Computed values

Within transition-state theory on HSE06-D3(BJ)//r²SCAN+rVV10, the reaction O-H* + Y(MeCp)3 → O-Y(MeCp)2* + MeCpH (Y(MeCp)3 = tris(methylcyclopentadienyl)yttrium) at a full inhibitor layer of aniline (bound by aniline + OH* → C6H6N* + H2O; 4.2 per nm²) on OH-terminated amorphous HfO2 (6.7 OH nm⁻²) (1.19 nm² cell, gas at 10 Pa) (remark: not checked against measurements; a surface atom is drawn up, over an unknown barrier; from a constrained structure, not a true saddle; one patch of a glass that a learned potential made; the final products' energy is unknown; with estimated vibrations) is found to have a log10(net TOF / s⁻¹) at 150 °C, without competing reactions of -35.5, a log10(net TOF / s⁻¹) at 250 °C, without competing reactions of -29.4 and a log10(net TOF / s⁻¹) at 350 °C, without competing reactions of -25.2.